Calculated properties

We ran HSE06 on Bi₄Te₂O₉Br₂ in P4mm and found that its theoretical bandgap is 3.02 eV.

We ran HSE06 on C5H6ClN3O2 in P-1 and found that its theoretical bandgap is 3.19 eV.

We ran HSE06 on AuGa₂Cl₈ in C2/m and found that its theoretical bandgap is 1.81 eV.

When AgHg₂NpO₆ in P1̄ is calculated with HSE06, the theoretical bandgap is 1.73 eV.